Within r2SCAN on HSE06 geometries, a vacancy on the In sublattice (VIn) in zinc-blende InP (space group No. 216) (charge -2, spin 1/2, about C3v symmetry) is found to have a net spin on all the In atoms of 0.04 electrons and a net spin on all the P atoms of 0.96 electrons.

Within PBEsol on HSE06 geometries, S at the O position (SO) in cubic In₂O₃ (charge +1, spin 1/2, about C1 symmetry) (remark: this charge is never the stable one) is found to have a net spin on all the In atoms of 0.03 electrons, a net spin on all the O atoms of 0.58 electrons and a net spin on all the S atoms of 0.39 electrons.

In on Si's site next to Sn on Si's site in diamond cubic Si (space group Fd-3m) (charge 0, spin 1/2, about C3v symmetry) was studied in r2SCAN on HSE06 geometries, where its net spin on all the In atoms equals 0.13 electrons, its net spin on all the Si atoms equals 0.64 electrons and its net spin on all the Sn atoms equals 0.23 electrons.